Calculated properties

r2SCAN run on TaBi3O7 (space group C2221), neutral V_O defect, O-rich limit finished: formation energy = 3.5 eV
r2SCAN run on Ba3(AsO4)2 (space group R-3m) finished: density = 5.57 g/cm³, energy above competing phases = -171 meV/atom, cohesive energy = 5.15 eV/atom; vs experiment: density 5.612 g/cm³ (trigonal)
r²SCAN+rVV10 run on Rh2Y (11-23) (space group P63/mmc) finished: surface energy = 2.2 J/m2
r2SCAN run on ReTa7Ba8O16N8 (001) (space group P4mm) (remark: may be polar) finished: surface energy = 1.1 J/m2
r²SCANh run on Ti7ZrSr24O40 (space group I-4m2) finished: calculated band gap = 4.3 eV
r2SCAN run on Ni4Hf3As4 (011) (space group Immm), without spin polarization finished: work function = 4.1 eV
r²SCAN+rVV10 run on GeSi7 (100) (space group P-43m) (remark: may be polar) finished: surface energy = 1.5 J/m2
r2SCAN run on SnMgF6 (space group Fm-3m) finished: volume = 15 Å³/atom
HSE06 run on CsHg2Br5 (space group P21/m) finished: calculated band gap = 2.9 eV
r²SCAN+rVV10 run on CuHg2InTe4 (space group Pmn21) finished: density = 7.00 g/cm³, energy above competing phases = 6 meV/atom, cohesive energy = 2.51 eV/atom
r2SCAN run on Mg5ZrPd6 (space group Immm), (100) surface finished: work function = 4.1 eV
r2SCAN run on Ru3HfB (space group Pm-3m) finished: density = 11.97 g/cm³, energy above competing phases = 22 meV/atom, cohesive energy = 6.81 eV/atom, states at Fermi level = 0.40 per eV per atom
HSE06, as a correction to r²SCAN run on Y2CaO4 (100) (space group Fd-3m) finished: electron affinity by HSE06 = 0.15 eV, ionisation energy by HSE06 = 5.96 eV
r2SCAN run on Ti5O2 (space group C2/c) finished: formation energy = -1.7 eV/atom
r²SCAN+rVV10 run on Ru11PtO48 (space group C2) finished: bulk modulus = 17 GPa
r2SCAN run on Sn7PdPb8Te16 (11-1) (space group Cm) finished: surface energy = 0.3 J/m2